{"compound": "Sr5MgZn2", "space_group": "I4/mcm", "method": "r²SCAN", "elastic constant (C11) [GPa]": 27.7, "elastic constant (C12) [GPa]": 17.3, "elastic constant (C13) [GPa]": 15.9, "elastic constant (C33) [GPa]": 21.4, "elastic constant (C44) [GPa]": 9.5, "elastic constant (C66) [GPa]": 4.6}
{"compound": "Ti3Fe2Ag", "space_group": "P4/mmm", "method": "r²SCAN", "states at the Fermi level per eV per atom of its element (Ti 3d)": 0.63, "states at the Fermi level per eV per atom of its element (Fe 3d)": 0.36, "states at the Fermi level per eV per atom of its element (Ag 4d)": 0.068}
{"compound": "RbLiSr2I6", "space_group": "R3", "method": "r2SCAN+rVV10", "energy above hull [meV/atom]": 68, "cohesive energy [eV/atom]": 3.24, "density [g/cm³]": 3.91, "formation energy with spin-orbit coupling [eV/atom]": -1.719}
{"compound": "Ca1 Cu1 Zn1", "space_group": "Imm2, no. 44", "method": "r²SCAN", "mean Bader basin volume (Ca) [Å³]": 14.3, "mean Bader basin volume (Cu) [Å³]": 21.8, "mean Bader basin volume (Zn) [Å³]": 22.1}